According to DFT-LDA, orthorhombic O5SY4 [P2_12_12] (remark: doubtful: it includes the strain energy of another functional's geometry) has a ΔE_mix vs. Pbcn Y2O3 and Pbcn Y2S3 of 62.74 meV atom⁻¹.